| Compound | Case | Method | Remark | Binding energy Eb of the zinc 2p3/2 level with respect to the vacuum level of the surface without adsorbates (calibrated to one measured line) [eV] |
|---|---|---|---|---|
| fluorinated wurtzite-phase ZnO(10-10) carrying 11.9 F/nm² | surface Zn atom (bonded to 2 O and F, and to 2 F of the adsorbate; 2.5 Å below the adsorbate-free surface's top heavy atom) beside reacted NF3 (split into NO (with O from the slab, with no bond to the surface) and 3 × F (on Zn)), surface coverage 0.75 nm⁻² | PBEsol ΔSCF on r2SCAN+rVV10 geometries | its lab check passed, but had no case like this; the surface is metastable, as it has a lower form; its calibration, in a metal, may not carry over; other products may be lower | 1028.33 |